Calculated properties

RPBE gives Ti interface diffusion at the Cu(111) ∥ TaN(0001) CSL interface (WC-type TaN, Ta termination) (near-coincidence 4:3 cell, rotated through 30°, TaN layer under -0.6% and -0.6% in-plane strain) (remark: the same calculation in r2SCAN missed its lab check; an idealized interface) a substitutional Ti energy relative to the most stable Ti site there of 0.00 eV and a relative energy of the substitutional Ti–vacancy pair on Cu sites, referenced to the most stable Ti state there of 0.50 eV.

HSE06 on r²SCAN geometries gives an O atom (bonded to 2 In and 3 Zn at 2.03 to 2.42 Å) in amorphous InZnO_x (In/Zn = 1/5) (defect-free quenched configuration #5) (remark: such values missed their lab check; a learned potential made the glass) a ¹⁷O quadrupole coupling C_Q (eQV_zz/h) of -1.76 MHz.

PBEsol on HSE06 geometries predicts that Ca at the Y position next to N at the O position (Ca_Y–N_O) in C-type Y2O3 (charge +1, spin 1/2, on the Y site with 6 O at a mean 2.28 Å, about C1 symmetry, nucleus: Ca with 5 O at 2.27 to 2.33 Å and 1 N at 2.36 Å, part of the defect, 2.36 Å from the atom with the most spin) has a ⁴³Ca nuclear quadrupole coupling constant of -2.29 MHz and a spin density integrated over the atom's Voronoi cell of 0.016 electrons.

r²SCAN predicts that a Zn atom (bonded to 6 O at 1.96 to 2.47 Å) in amorphous GaZnO_x (Ga/Zn = 2/1) (defect-free quenched configuration #5) (remark: such values missed their lab check; a learned potential made the glass) has a zinc-67 quadrupolar coupling C_Q of -22.7 MHz and an asymmetry parameter η of the electric field gradient tensor of 0.36.